gaseous GaEt3, name: triethylgallium (TEGa) / ωB97M-V//ωB97X-D3(BJ) (remark: not checked against measurements) / IE_ad 7.95 eV
gaseous NiF3, name: nickel trifluoride / CCSD(T)//ωB97X-D3(BJ) (remark: not checked against measurements; a ground state's spin is unsure) / IE_ad 13.60 eV
gaseous HfCl2(OSiH3), name: dichloro(siloxo)hafnium / ωB97M-V//ωB97X-D3(BJ) (remark: not checked against measurements) / IE_ad 7.27 eV
gaseous S2F10, name: disulfur decafluoride / ωB97M-V//ωB97X-D3(BJ) / IE_ad 11.21 eV / adiabatic electron affinity (EA_a) 3.29 eV
gaseous Hf(MeCp), name: (methylcyclopentadienyl)hafnium / r²SCAN-D4//ωB97X-D3(BJ) (remark: not checked against measurements; a ground state's spin is unsure) / IE_ad 5.78 eV
gaseous CClBr3, name: tribromochloromethane / ωB97M-V//ωB97X-D3(BJ) (remark: not checked against measurements; the ion is at best metastable) / AIE (cation rearranges) 10.12 eV
gaseous Al(NH2)3, name: triamidoaluminium / B2GP-PLYP-D3(BJ)//ωB97X-D3(BJ) (remark: not checked against measurements) / IE_ad 8.96 eV
gaseous AlMe(nBu), name: butyl(methyl)aluminium / B2GP-PLYP-D3(BJ)//ωB97X-D3(BJ) / IE_ad 5.62 eV
gaseous WF3(NH2), name: amidotrifluorotungsten / B2GP-PLYP-D3(BJ)//ωB97X-D3(BJ) (remark: not checked against measurements) / IE_ad 7.73 eV / electron affinity (vertical) 1.03 eV / adiabatic electron affinity (EA_a) 1.35 eV / vertical electron detachment energy of the anion 1.75 eV
gaseous IrCl, name: iridium monochloride / CCSD(T)//ωB97X-D3(BJ) (remark: not checked against measurements) / IE_ad 9.03 eV
gaseous AsH2Me, name: methylarsine / r²SCAN-D4//ωB97X-D3(BJ) / IE_ad 8.92 eV
gaseous CrOCl, name: chlorooxochromium / ωB97M-V//ωB97X-D3(BJ) (remark: not checked against measurements; a ground state's spin is unsure) / IE_ad 9.29 eV
gaseous ClO, name: chlorine monoxide / B2GP-PLYP-D3(BJ)//ωB97X-D3(BJ) / IE_ad 10.72 eV / adiabatic electron affinity (EA_a) 2.25 eV
gaseous CI4, name: tetraiodomethane / r²SCAN-D4//ωB97X-D3(BJ) (remark: not checked against measurements) / AIE (cation rearranges) 8.72 eV / electron affinity (vertical) 1.91 eV / adiabatic electron affinity (EA_a) 2.63 eV / vertical electron detachment energy of the anion 2.54 eV
gaseous HfF3(C2H4), name: (ethylene)trifluorohafnium / ωB97M-V//ωB97X-D3(BJ) (remark: not checked against measurements) / IE_ad 7.09 eV
gaseous BCl2(SMe2), name: dichloro(dimethyl sulfide)boron / ωB97M-V//ωB97X-D3(BJ) (remark: not checked against measurements) / IE_ad 5.47 eV
gaseous TeO3, name: tellurium trioxide / CCSD(T)//ωB97X-D3(BJ) (remark: not checked against measurements; a large triples correction) / IE_ad 12.10 eV
gaseous SiH(thf), name: hydrido(tetrahydrofuran)silicon / ωB97M-V//ωB97X-D3(BJ) (remark: not checked against measurements) / IE_ad 5.50 eV
gaseous Ir(OMe), name: methoxoiridium / r²SCAN-D4//ωB97X-D3(BJ) (remark: not checked against measurements) / IE_ad 8.22 eV / electron affinity (vertical) 1.24 eV
gaseous GaClBr2, name: dibromochlorogallium / PBE0-D3(BJ)//ωB97X-D3(BJ) (remark: not checked against measurements) / IE_ad 10.35 eV / electron affinity (vertical) 0.75 eV / adiabatic electron affinity (EA_a) 2.02 eV / vertical electron detachment energy of the anion 3.18 eV
gaseous CH2I2, name: diiodomethane / CCSD(T)//ωB97X-D3(BJ) (remark: not checked against measurements) / AIE (cation rearranges) 9.11 eV / electron affinity (vertical) 0.19 eV / adiabatic electron affinity (anion is a weakly bound complex of fragments) 1.13 eV
gaseous Mn(OH)(CO)2, name: dicarbonyl(hydroxo)manganese / ωB97M-V//ωB97X-D3(BJ) (remark: not checked against measurements; a ground state's spin is unsure) / IE_ad 6.47 eV
gaseous pyrrolidine / r²SCAN-D4//ωB97X-D3(BJ) / IE_ad 7.60 eV
gaseous Sn(O)Me2, name: dimethyloxotin / PBE0-D3(BJ)//ωB97X-D3(BJ) (remark: not checked against measurements; the ion is at best metastable) / IE_ad 8.05 eV